Calculated properties

At the LDA (VWN) level, ordered W<sub>0.5</sub>Mo<sub>0.5</sub>Se<sub>0.5</sub>S<sub>1.5</sub> in P3m1 (remark: doubtful: it includes the strain energy of another functional's geometry) shows an energy of mixing from WMoSe4 and WMoS4 in the P-6m2 structure of -1.546 meV/atom.